First-principles data

[r²SCAN] ZrGe2 (space group Cmcm), (021) surface: electron work function = 4.7 eV
[r²SCAN] FeIr4 (space group I4/m), (120) surface: electron work function = 4.9 eV
[r²SCAN] NiGaSn(1 1 0) surface (space group F4̄3m), no spin: electron work function = 4.6 eV
[r²SCAN] Ba3Nb5O15 (space group P4/mbm), (101) surface: electron work function = 2.9 eV
[r²SCAN] Sc5Bi4Se (space group R-3m), (10-17) surface: electron work function = 3.9 eV
[r2SCAN+rVV10] GdCrB₄(0 1 0) surface (space group Pbam): electron work function = 4.1 eV
[r²SCAN] Na₅GaGe₂(1 1 0) surface (space group Ibam): electron work function = 2.4 eV
[r²SCAN] ScAu₂(1 1 2) surface (space group I4/mmm): electron work function = 3.5 eV
[r²SCAN] Fe₂MoAl(3 3 1) surface (space group Fm3̄m): electron work function = 4.4 eV
[r²SCAN] La3SnSi (space group Cmmm), (131) surface: electron work function = 3.0 eV
[r²SCAN] FeCo₃Al₂(011̄2) surface (space group P3̄m1): electron work function = 4.8 eV
[r²SCAN] MnCoSi₂(1 0 1̄) surface (space group P2₁): electron work function = 4.8 eV